Relaxed structures from a DFT study of these cases:
- N on O's site with added H near the interface of amorphous SiO2 on β-Ga2O3(-201)
- N on O's site near the interface of amorphous SiO2 on β-Ga2O3(-201)

They can include metastable forms and reference structures, such as a clean host or a free molecule. Learned potentials proposed many of the starting structures, and made any amorphous part.

A periodic cell (Ga60NO155Si33, charge -1), relaxed in HSE06:
249
Lattice="10.5862 0 0 0.3246 10.5813 0 0 0 27.0751" pbc="T T T"
Ga 4.059 6.871 0.337
Ga 7.952 0.628 0.356
Ga 10.219 2.932 0.673
Ga 1.713 4.8 0.713
O 9.732 1.152 0.834
O 3.463 5.202 0.86
O 5.777 7.219 0.935
O 7.999 9.44 0.904
O 1.387 3.059 1.117
O 8.932 6.581 1.063
O 2.032 0.361 1.209
O 10.719 8.928 1.27
O 6.894 1.679 1.391
O 2.985 8.039 1.397
Ga 6.333 8.882 1.351
O 4.072 2.417 1.49
O 6.247 4.515 1.477
O 5.087 10.151 1.536
O 9.018 3.906 1.584
O 0.78 6.022 1.693
Ga 4.511 4.124 2.228
Ga 0.099 0.118 2.284
Ga 5.276 1.252 2.34
Ga 7.393 3.265 2.302
Ga 6.533 6.141 2.35
Ga 8.986 8.504 2.283
Ga 2.429 2.132 2.414
Ga 1.427 7.588 2.445
Ga 3.473 9.653 2.43
Ga 9.638 5.507 2.556
O 7.157 8.049 2.987
O 0.729 1.57 3.3
O 1.653 9.358 3.336
O 9.474 10.099 3.262
O 2.924 3.721 3.397
O 5.021 5.719 3.389
O 9.992 7.331 3.422
O 3.424 0.784 3.467
O 5.737 2.907 3.457
O 7.904 5.368 3.462
O 6.325 0.136 3.632
O 8.488 2.305 3.647
O 10.672 4.407 3.727
O 4.497 8.575 3.671
O 2.275 6.565 3.783
Ga 7.986 0.642 4.189
Ga 10.174 2.718 4.219
Ga 1.79 4.855 4.241
Ga 3.993 6.916 4.267
Ga 6.146 9.09 4.272
Ga 1.476 9.471 5.241
Ga 3.345 0.977 5.318
Ga 5.543 3.114 5.269
Ga 7.718 5.265 5.311
Ga 9.876 7.37 5.296
O 0.979 7.807 5.834
O 3.158 9.873 5.837
O 5.036 1.44 5.859
O 7.23 3.587 5.856
O 9.414 5.689 5.875
O 10.573 0.087 6.02
O 6.522 6.471 6
O 8.665 8.561 5.983
O 7.832 0.759 6.057
O 2.176 2.181 6.068
O 10.024 2.849 6.081
O 4.385 4.291 6.077
O 1.618 4.957 6.096
O 3.788 7.071 6.101
O 5.959 9.207 6.083
Ga 6.03 0.402 7.133
Ga 0.618 1.609 7.114
Ga 8.239 2.502 7.105
Ga 2.813 3.713 7.096
Ga 10.431 4.591 7.123
Ga 4.992 5.849 7.082
Ga 2.018 6.712 7.088
Ga 7.144 7.966 7.099
Ga 4.17 8.845 7.128
Ga 9.323 10.095 7.059
O 9.417 1.267 8.131
O 6.676 1.944 8.143
O 8.865 4.017 8.149
O 3.214 5.454 8.105
O 0.472 6.131 8.117
O 5.383 7.594 8.086
O 2.616 8.246 8.101
O 7.556 9.714 8.071
O 4.779 10.409 8.088
O 1.023 3.355 8.151
O 10.37 8.97 8.202
O 1.648 0.523 8.31
O 3.83 2.652 8.331
O 6.053 4.805 8.287
O 8.203 6.849 8.267
Ga 9.877 7.327 8.836
Ga 5.493 3.166 8.872
Ga 1.441 9.439 8.853
Ga 3.317 0.988 8.972
Ga 7.717 5.208 8.954
Ga 9.251 1.355 10.033
Ga 0.87 3.434 10.041
Ga 3.067 5.536 9.96
Ga 5.224 7.675 9.963
Ga 7.434 9.77 9.957
O 9.168 10.178 10.33
O 6.962 8.055 10.362
O 4.752 5.987 10.479
O 0.387 1.76 10.56
O 2.559 3.892 10.584
O 5.467 3.331 10.728
O 9.756 7.347 10.685
O 4.161 8.944 10.675
O 1.267 9.422 10.683
O 5.924 0.298 10.759
O 3.136 1.182 10.777
O 7.578 5.229 10.813
O 1.967 6.745 10.799
O 10.229 4.569 10.868
N 8.197 2.194 11.416
Ga 6.34 1.912 11.633
Ga 0.348 6.174 11.653
Ga 7.905 7.085 11.673
Ga 2.633 8.431 11.686
Ga 10.171 9.2 11.654
Ga 1.435 0.742 11.916
Ga 5.714 4.974 11.857
Ga 3.521 2.815 11.967
Ga 8.675 4.045 12
Ga 4.672 10.457 11.977
O 8.537 8.748 12.444
O 6.284 6.583 12.613
O 10.332 0.186 12.653
O 4.842 1.635 12.691
O 2.924 10.054 12.655
O 4.099 4.473 12.817
O 0.695 7.868 12.829
O 1.937 2.314 12.912
O 1.271 5.112 12.912
O 8.961 6.01 12.937
O 3.592 7.376 12.948
Ga 9.009 1.391 13.041
O 6.91 3.909 13.195
Ga 2.913 5.774 13.296
O 5.733 9.423 13.25
O 9.673 3.098 13.412
Ga 0.824 3.505 13.75
Ga 5.296 7.693 13.709
Ga 7.507 9.463 13.783
O 7.748 0.569 14.176
Si 8.512 6.575 14.465
Si 0.692 7.817 14.466
O 7.46 7.8 14.609
Si 7.004 3.961 14.857
O 1.789 6.667 14.925
O 1.097 9.262 15.015
O 9.896 7.215 15.051
O 7.929 5.266 15.219
O 4.815 7.245 15.383
O 7.651 2.62 15.462
O 0.99 4.092 15.454
O 5.551 4.142 15.581
O 9.597 0.448 15.687
Si 8.12 1.143 16.037
Si 1.624 5.431 16.034
Si 0.742 10.397 16.124
O 3.202 5.204 16.246
O 1.486 1.034 16.285
O 3.519 2.716 16.536
Si 4.325 4.109 16.625
O 6.962 0.123 16.66
Si 4.921 7.95 16.787
O 4.004 9.308 16.898
O 6.461 8.334 17.162
Si 2.351 1.933 17.327
O 0.774 6.019 17.251
O 8.683 1.702 17.512
O 0.734 9.532 17.479
Si 6.894 9.704 17.892
O 4.347 7.042 18.015
O 8.05 4.189 18.202
O 4.779 4.462 18.153
O 3.171 0.993 18.333
O 1.445 2.879 18.289
Si 3.963 10.048 18.347
Si 8.39 2.687 18.7
Si 0.202 6.26 18.737
O 9.18 6.429 18.835
O 5.548 10.081 18.786
Si 4.979 5.884 18.928
O 8.156 9.494 18.906
Si 1.155 9.149 18.979
O 6.552 6.207 19.07
Si 7.952 5.448 19.209
O 2.748 9.361 19.215
O 0.873 7.597 19.306
O 7.074 2.196 19.542
O 9.739 2.754 19.618
Si 0.643 3.373 19.614
O 0.618 4.986 19.616
O 10.676 10.027 19.86
Si 9.095 9.766 20.2
O 4.292 5.919 20.392
O 8.004 4.88 20.724
O 8.147 0.417 21.023
Si 6.97 1.51 21.004
O 1.342 3.017 21.017
O 5.519 0.829 21.288
O 9.127 8.54 21.27
O 3.331 10.218 21.743
Si 4.392 5.537 21.967
Si 4.148 0.772 22.144
O 3.508 2.232 22.098
O 7.328 2.655 22.093
Si 7.313 4.272 22.053
O 5.75 4.679 22.16
Si 2.308 3.28 22.276
O 3.033 4.722 22.33
O 0.875 8.75 22.561
Si 9.806 8.623 22.739
Si 2.158 9.738 22.818
O 4.485 6.806 22.973
O 1.181 0.549 23.273
O 8.222 4.844 23.255
O 9.283 7.303 23.527
O 9.247 9.96 23.49
O 4.529 0.503 23.694
O 1.451 3.054 23.663
O 3.042 9.167 24.039
Si 8.241 6.197 24.136
O 6.712 6.639 24.264
Si 0.903 1.693 24.351
Si 5.199 7.163 24.408
Si 4.378 9.884 24.645
O 9.91 1.572 24.688
O 5.499 8.751 24.656
Si 8.967 0.231 24.861
O 7.657 0.737 25.63
O 8.69 5.835 25.626
O 4.268 6.68 25.619
O 1.645 1.423 25.782
O 9.884 9.711 25.913
O 4.048 10.469 26.12
O 10.789 7.253 26.321
O 1.762 9.391 26.33
Si 2.226 0.18 26.659
O 10.67 4.663 26.729
Si 0.332 8.803 26.701
Si 9.756 6.071 26.789

A periodic cell (Ga60NO155Si33, charge +2, net moment 1 μB), relaxed in HSE06:
249
Lattice="10.5862 0 0 0.3246 10.5813 0 0 0 27.0751" pbc="T T T"
Ga 4.114 6.826 0.291
Ga 8.006 0.584 0.353
Ga 10.282 2.895 0.609
Ga 1.767 4.769 0.693
O 9.78 1.123 0.847
O 3.528 5.156 0.874
O 5.825 7.166 0.921
O 8.053 9.398 0.904
O 8.985 6.539 1.049
O 1.452 3.023 1.115
O 2.085 0.355 1.214
Ga 6.386 8.829 1.301
O 10.778 8.884 1.256
O 6.928 1.623 1.405
O 3.05 7.99 1.377
O 4.155 2.393 1.533
O 6.286 4.482 1.501
O 5.151 10.114 1.531
O 9.087 3.855 1.561
O 0.845 5.982 1.682
Ga 7.458 3.225 2.249
Ga 9.055 8.432 2.247
Ga 0.144 0.059 2.255
Ga 4.56 4.228 2.297
Ga 6.624 6.125 2.343
Ga 5.401 1.118 2.429
Ga 1.492 7.543 2.426
Ga 3.526 9.595 2.391
Ga 2.369 2.077 2.464
Ga 9.709 5.461 2.531
O 7.217 7.986 2.967
O 9.545 10.027 3.242
O 0.748 1.506 3.327
O 1.734 9.313 3.32
O 3.503 0.797 3.433
O 5.678 2.837 3.418
O 2.983 3.672 3.359
O 7.975 5.313 3.448
O 5.109 5.713 3.43
O 10.059 7.276 3.409
O 8.5 2.267 3.631
O 6.402 0.053 3.666
O 0.159 4.359 3.707
O 4.551 8.549 3.669
O 2.345 6.508 3.769
Ga 8.082 0.567 4.157
Ga 10.188 2.695 4.189
Ga 1.85 4.812 4.254
Ga 4.039 6.904 4.287
Ga 6.222 8.99 4.268
Ga 1.555 9.406 5.227
Ga 3.413 0.928 5.313
Ga 5.581 3.062 5.258
Ga 7.775 5.223 5.294
Ga 9.945 7.306 5.28
O 5.104 1.384 5.847
O 7.279 3.532 5.81
O 1.042 7.752 5.838
O 3.236 9.825 5.826
O 9.473 5.628 5.872
O 0.081 0.023 6.018
O 7.927 0.672 6.005
O 6.581 6.416 6.009
O 8.738 8.491 5.987
O 2.283 2.136 6.116
O 10.097 2.804 6.055
O 4.441 4.231 6.099
O 1.688 4.901 6.106
O 3.844 7.022 6.121
O 6.021 9.135 6.082
Ga 8.341 2.433 7
Ga 9.407 10.027 7.028
Ga 6.111 0.297 7.061
Ga 0.697 1.552 7.099
Ga 10.499 4.545 7.118
Ga 5.052 5.795 7.097
Ga 2.076 6.665 7.105
Ga 7.214 7.899 7.105
Ga 4.224 8.793 7.149
Ga 2.895 3.672 7.154
O 6.827 1.801 8.04
O 9.493 1.21 8.061
O 3.269 5.405 8.142
O 0.527 6.08 8.122
O 5.431 7.526 8.11
O 2.657 8.218 8.103
O 7.614 9.643 8.059
O 4.859 10.362 8.099
O 1.093 3.311 8.167
O 8.928 3.942 8.152
O 1.713 0.503 8.336
O 6.127 4.728 8.274
O 8.264 6.803 8.282
O 10.402 8.957 8.263
O 3.979 2.634 8.45
Ga 5.726 3.023 8.781
Ga 9.941 7.281 8.834
Ga 7.782 5.157 8.94
Ga 1.497 9.416 8.862
Ga 3.393 0.951 8.971
Ga 9.123 1.452 9.889
Ga 7.398 9.762 9.916
Ga 0.872 3.399 10.047
Ga 3.12 5.468 10.007
Ga 5.262 7.581 9.986
O 6.979 8.051 10.388
O 9.063 10.325 10.426
O 4.852 5.837 10.483
O 0.209 1.799 10.604
O 6.431 3.127 10.563
O 2.578 3.821 10.616
O 9.826 7.342 10.686
O 4.156 8.825 10.7
O 1.275 9.454 10.697
O 5.917 0.245 10.833
O 3.075 1.121 10.78
O 7.654 5.322 10.808
O 2.018 6.734 10.767
N 7.791 2.561 10.975
O 10.311 4.574 10.968
Ga 7.98 7.058 11.631
Ga 10.156 9.213 11.571
Ga 0.463 6.186 11.698
Ga 2.641 8.334 11.759
Ga 1.399 0.656 11.852
Ga 5.816 4.973 11.922
Ga 4.605 10.397 11.913
Ga 3.418 2.754 12.046
Ga 8.689 4.091 11.969
Ga 6.509 1.558 12.062
O 8.615 8.659 12.463
O 10.35 0.126 12.681
O 4.779 1.628 12.656
O 4.202 4.367 12.746
O 6.334 6.573 12.663
O 2.902 9.99 12.663
O 0.695 7.871 12.826
O 1.845 2.262 12.935
O 1.416 5.129 12.988
O 8.952 5.955 12.983
O 3.613 7.238 13.012
O 6.933 3.838 13.21
O 5.643 9.404 13.227
O 9.623 2.977 13.294
O 7.51 0.664 13.437
Ga 9.251 1.205 13.581
Ga 3.091 5.623 13.575
Ga 7.424 9.432 13.58
Ga 0.762 3.545 13.693
Ga 5.295 7.67 13.755
Si 8.417 6.601 14.451
Si 0.557 7.911 14.458
O 7.372 7.855 14.583
Si 6.969 3.96 14.861
O 9.768 7.292 15.047
O 0.859 9.415 14.959
O 1.635 6.872 15.054
O 7.821 5.297 15.234
O 0.681 4.203 15.396
O 4.788 7.267 15.441
O 9.347 0.606 15.509
O 7.63 2.59 15.485
O 5.486 4.048 15.52
O 3.101 5.144 15.583
Si 1.458 5.497 15.915
Si 0.557 10.496 16.103
O 1.218 1.175 16.298
Si 8.097 1.352 16.403
O 3.255 2.83 16.439
Si 4.16 4.156 16.416
Si 4.845 8.083 16.789
O 3.909 9.432 16.84
O 6.93 0.345 16.864
O 6.382 8.521 17.132
Si 2.159 2.05 17.329
O 0.922 5.908 17.35
O 0.43 9.659 17.446
O 8.935 1.779 17.686
O 4.432 4.666 17.923
O 4.251 7.227 18.045
Si 6.769 9.813 18.004
O 3.066 1.113 18.244
O 8.068 4.153 18.188
O 1.304 2.983 18.332
Si 3.821 10.158 18.298
Si 10.753 6.286 18.736
O 9.133 6.427 18.699
Si 4.854 5.967 18.836
O 6.459 6.146 18.814
O 5.382 10.171 18.812
Si 8.459 2.754 18.88
Si 0.971 9.255 18.933
O 8.002 9.545 19.019
Si 7.883 5.48 19.104
O 2.557 9.508 19.108
O 0.745 7.694 19.214
O 7.105 2.168 19.546
Si 0.636 3.487 19.736
O 0.555 5.098 19.741
O 9.731 2.865 19.854
O 10.538 10.113 19.861
O 4.293 5.926 20.348
Si 8.992 9.798 20.289
O 7.884 4.981 20.639
Si 6.933 1.557 21.05
O 8.073 0.435 21.142
O 1.428 3.086 21.057
O 5.465 0.921 21.253
O 9.105 8.546 21.308
O 3.31 10.3 21.73
Si 7.287 4.361 22.016
Si 4.388 5.608 21.952
O 7.315 2.745 22.066
Si 4.138 0.827 22.17
O 3.529 2.299 22.243
O 5.729 4.739 22.167
Si 2.337 3.357 22.359
O 3.034 4.811 22.364
O 0.89 8.797 22.54
Si 9.833 8.646 22.76
Si 2.162 9.793 22.818
O 4.523 6.892 22.937
O 8.254 4.924 23.168
O 1.179 0.595 23.302
O 9.281 9.989 23.5
O 9.333 7.338 23.574
O 4.607 0.474 23.675
O 1.441 3.116 23.718
O 3.06 9.214 24.028
Si 8.273 6.223 24.124
O 6.746 6.669 24.269
Si 0.896 1.738 24.375
Si 5.224 7.17 24.399
Si 4.404 9.901 24.649
O 9.906 1.61 24.729
O 5.492 8.743 24.748
Si 8.991 0.245 24.872
O 7.674 0.719 25.649
O 8.728 5.786 25.6
O 4.291 6.609 25.584
O 1.623 1.443 25.818
O 9.931 9.722 25.92
O 4.065 10.534 26.111
O 0.236 7.23 26.3
O 1.81 9.374 26.337
Si 2.236 0.184 26.645
O 0.142 4.629 26.713
Si 0.373 8.78 26.675
Si 9.796 6.037 26.752

A periodic cell (Ga60HNO155Si33), relaxed in r2SCAN:
250
Lattice="10.5862 0 0 0.3246 10.5813 0 0 0 27.0751" pbc="T T T"
Ga 4.115 6.859 0.308
Ga 8.01 0.61 0.38
Ga 10.282 2.904 0.644
Ga 1.776 4.781 0.687
O 9.802 1.12 0.837
O 3.531 5.184 0.838
O 5.843 7.192 0.901
O 8.066 9.411 0.899
O 8.978 6.545 1.049
O 1.448 3.043 1.112
O 2.086 0.341 1.222
Ga 6.394 8.856 1.333
O 10.775 8.898 1.265
O 6.959 1.657 1.418
O 3.054 8.021 1.384
O 4.137 2.395 1.477
O 6.313 4.489 1.458
O 5.154 10.131 1.523
O 9.089 3.873 1.578
O 0.851 5.999 1.683
Ga 4.577 4.106 2.215
Ga 0.173 0.093 2.279
Ga 5.335 1.229 2.347
Ga 7.461 3.253 2.312
Ga 6.606 6.119 2.325
Ga 9.052 8.478 2.278
Ga 2.495 2.111 2.405
Ga 1.498 7.563 2.429
Ga 3.548 9.624 2.42
Ga 9.711 5.479 2.537
O 7.223 8.011 2.981
O 0.811 1.542 3.307
O 1.732 9.329 3.325
O 9.546 10.071 3.265
O 3 3.696 3.396
O 7.972 5.324 3.449
O 5.101 5.693 3.386
O 10.06 7.303 3.416
O 3.512 0.759 3.461
O 5.801 2.886 3.462
O 6.387 0.109 3.644
O 8.551 2.291 3.658
O 0.155 4.397 3.726
O 4.564 8.552 3.677
O 2.344 6.551 3.784
Ga 8.054 0.619 4.178
Ga 10.249 2.699 4.193
Ga 1.866 4.835 4.232
Ga 4.069 6.886 4.266
Ga 6.221 9.054 4.272
Ga 1.571 9.431 5.22
Ga 3.445 0.944 5.306
Ga 5.616 3.092 5.27
Ga 7.792 5.242 5.294
Ga 9.953 7.344 5.286
O 1.052 7.782 5.848
O 3.245 9.848 5.849
O 5.121 1.42 5.889
O 7.302 3.568 5.869
O 9.483 5.67 5.883
O 0.075 0.05 5.978
O 6.602 6.433 6.028
O 8.737 8.537 5.987
O 7.905 0.737 6.057
O 2.286 2.157 6.061
O 10.12 2.83 6.06
O 4.457 4.269 6.076
O 1.704 4.93 6.093
O 3.872 7.042 6.107
O 6.034 9.181 6.095
Ga 0.729 1.565 7.049
Ga 9.416 10.058 7.028
Ga 6.119 0.381 7.145
Ga 8.324 2.476 7.074
Ga 2.916 3.679 7.108
Ga 10.532 4.562 7.091
Ga 5.071 5.803 7.101
Ga 2.104 6.68 7.079
Ga 7.217 7.951 7.113
Ga 4.258 8.815 7.126
O 9.553 1.219 8.041
O 1.135 3.324 8.132
O 8.973 3.974 8.141
O 3.297 5.423 8.117
O 0.558 6.098 8.115
O 5.468 7.559 8.101
O 2.712 8.207 8.113
O 7.628 9.709 8.104
O 4.881 10.367 8.14
O 6.798 1.901 8.2
O 10.442 8.963 8.225
O 1.731 0.492 8.299
O 6.104 4.726 8.327
O 8.267 6.846 8.288
O 3.93 2.621 8.382
Ga 9.964 7.297 8.823
Ga 7.791 5.171 8.874
Ga 1.539 9.4 8.853
Ga 3.391 0.953 8.988
Ga 5.593 3.079 8.994
Ga 9.478 1.318 9.878
Ga 1.02 3.429 10
Ga 3.16 5.547 9.968
Ga 5.294 7.69 9.962
Ga 7.435 9.889 9.988
O 7.002 8.146 10.423
O 9.196 10.242 10.369
O 0.538 1.756 10.541
O 4.851 5.982 10.475
H 7.534 2.423 10.607
O 2.682 3.893 10.607
O 7.687 5.25 10.745
O 2.062 6.797 10.743
O 9.844 7.332 10.676
O 4.204 8.936 10.69
O 1.335 9.434 10.687
O 3.195 1.15 10.806
O 10.455 4.635 10.843
O 6.015 0.423 10.942
O 5.638 3.224 10.873
N 8.43 2.393 11.087
Ga 7.994 7.055 11.587
Ga 10.233 9.187 11.596
Ga 0.539 6.214 11.672
Ga 2.707 8.377 11.74
Ga 8.889 4.165 11.822
Ga 5.731 4.922 11.822
Ga 1.491 0.706 11.92
Ga 3.501 2.82 12.04
Ga 4.655 10.447 11.967
Ga 6.296 1.866 12.267
O 8.664 8.664 12.467
O 10.357 0.203 12.62
O 6.39 6.461 12.635
O 2.927 10 12.702
Ga 9.073 1.454 12.79
O 0.711 7.866 12.818
O 4.623 1.57 12.909
O 1.893 2.324 12.935
O 4.185 4.431 12.858
O 8.978 5.936 12.906
O 1.421 5.169 13.009
O 3.665 7.286 12.995
O 6.852 3.581 13.22
O 5.704 9.379 13.208
O 9.665 3.135 13.287
O 7.481 0.758 13.394
Ga 3.088 5.704 13.62
Ga 7.489 9.506 13.551
Ga 0.805 3.559 13.735
Ga 5.398 7.629 13.72
Si 8.402 6.537 14.385
O 7.386 7.827 14.521
Si 0.544 7.871 14.45
Si 6.941 3.828 14.858
O 0.83 9.374 14.928
O 9.773 7.178 15.017
O 7.766 5.22 15.12
O 1.665 6.863 15.058
O 0.699 4.205 15.447
O 4.812 7.221 15.394
O 7.635 2.532 15.556
O 5.468 3.951 15.563
O 9.195 0.326 15.655
O 3.114 5.142 15.67
Si 1.478 5.501 15.955
Si 0.44 10.41 16.099
O 1.082 1.128 16.3
Si 8.064 1.234 16.411
O 3.174 2.769 16.431
Si 4.128 4.067 16.435
Si 4.82 8.017 16.757
O 3.872 9.359 16.837
O 6.794 0.348 16.905
O 6.344 8.467 17.154
Si 2.057 1.984 17.301
O 0.921 5.952 17.377
O 0.504 9.502 17.426
O 8.867 1.683 17.733
O 4.41 4.543 17.965
O 4.202 7.119 17.978
Si 6.705 9.783 18.011
O 2.957 1.03 18.22
O 8.074 4.128 18.166
O 1.238 2.937 18.332
Si 3.768 10.091 18.294
O 9.094 6.428 18.677
Si 4.822 5.891 18.807
O 6.426 6.097 18.778
Si 10.714 6.269 18.755
O 5.318 10.118 18.839
Si 8.405 2.713 18.867
Si 0.969 9.184 18.942
O 7.958 9.527 19.02
Si 7.86 5.454 19.077
O 2.559 9.405 19.154
O 0.702 7.646 19.325
O 7.023 2.207 19.559
Si 0.566 3.438 19.732
O 0.477 5.05 19.736
O 10.529 10.1 19.817
O 9.662 2.82 19.873
O 4.275 5.906 20.329
Si 8.981 9.804 20.256
O 7.861 4.978 20.624
O 8.099 0.471 21.095
Si 6.922 1.56 21.053
O 1.36 3.065 21.065
O 5.483 0.866 21.292
O 9.077 8.568 21.303
O 3.299 10.29 21.714
Si 4.369 5.598 21.935
Si 7.277 4.36 22.01
O 3.529 2.314 22.125
O 7.306 2.741 22.083
Si 4.115 0.829 22.154
O 5.712 4.727 22.162
Si 2.319 3.345 22.33
O 3.006 4.808 22.338
O 0.868 8.802 22.526
Si 9.806 8.674 22.756
Si 2.148 9.787 22.81
O 4.5 6.886 22.912
O 8.253 4.937 23.151
O 1.175 0.596 23.287
O 9.268 10.028 23.489
O 9.303 7.364 23.57
O 4.503 0.552 23.699
O 1.476 3.1 23.719
O 3.047 9.198 24.014
Si 8.259 6.231 24.122
O 6.721 6.647 24.254
Si 0.927 1.726 24.392
Si 5.213 7.2 24.368
O 5.528 8.787 24.6
Si 4.389 9.903 24.634
O 9.935 1.613 24.75
Si 8.998 0.258 24.888
O 8.719 5.8 25.594
O 4.277 6.715 25.578
O 7.682 0.739 25.661
O 1.688 1.423 25.805
O 9.927 9.704 25.899
O 4.088 10.452 26.128
O 0.231 7.235 26.298
O 1.804 9.377 26.329
Si 2.267 0.165 26.667
O 10.721 4.641 26.705
Si 0.371 8.784 26.688
Si 9.789 6.043 26.757
